Simulation summary

Task: estimate the PBEsol result for UAg$_2$Tl$_2$Se$_4$ [C2/m, No. 12].
Answer: magnetic moment 0.22 μB per atom

Task: estimate the HSE06 result for the (10-10) surface of VAl5 [P6322] (8.4 Å film).
Answer: magnetic moment 0.35 μB per atom

Q: What does HSE03 give for Co2Fe3Ni3 [P4mm]?
A: The magnetic moment is 1.89 μB per atom.

Q: What does MS2 give for TiMnCrO6 [P312] (remark: not the ground state)?
A: The magnetic moment is 0.56 μB per atom.

Task: estimate the BEEF-vdW result for Fe$_5$CoPtNi$_5$ [Cm, No. 8].
Answer: magnetic moment 1.53 μB per atom

Task: estimate the HISS result for NaNpCO$_5$ [Pmn2$_1$, No. 31].
Answer: magnetic moment 0.25 μB per atom

Task: estimate the PBEsol result for the (110) surface plane of V$_2$FeNiSn$_2$ [I$\bar{4}$2d, No. 122] (slab thickness = 4.1 Å).
Answer: magnetic moment 0.33 μB per atom

Q: What does r²SCAN+rVV10 give for Mg$_2$MnI$_3$Br$_3$ [P1, No. 1]?
A: The magnetic moment is 0.56 μB per atom.

Q: What does HSE06 give for the (100) surface plane of Cs$_2$RhF$_4$Cl$_2$ [I4/mmm, No. 139] (slab thickness = 6.9 Å)?
A: The magnetic moment is 0.11 μB per atom.

Task: estimate the HSEsol result for the (110) surface plane of Ag$_2$PdCoF$_6$ [P$\bar{1}$, No. 2] (slab thickness = 12.8 Å).
Answer: magnetic moment 0.30 μB per atom

Q: What does OFR2 give for USbS [P4/nmm, No. 129]?
A: The magnetic moment is 0.88 μB per atom.

Task: estimate the r2SCAN result for the (100) surface plane of TaV$_2$Co$_5$ [I4/mmm, No. 139] (slab thickness = 5.4 Å) (remark: doubtful).
Answer: magnetic moment 0.49 μB per atom

Task: estimate the mBEEF result for the (11-20) surface of TiCo2Al2 [R3m] (8.2 Å film) (remark: doubtful: the cells may differ in a second way, such as a distortion that only some of them made, so their differences needn't come from the stated change).
Answer: magnetic moment 0.36 μB per atom

Task: estimate the LDA result for the (100) surface of FeGaAl [I4mm] (12.1 Å film).
Answer: magnetic moment 0.14 μB per atom

Task: estimate the optB88-vdW result for the (010) surface plane of Y$_6$CoBr$_{10}$ [P$\bar{1}$, No. 2] (slab thickness = 8.0 Å).
Answer: magnetic moment 0.00 μB per atom

Task: estimate the r2SCAN result for Mg2MnCdS2Te2 [Cm].
Answer: magnetic moment 0.62 μB per atom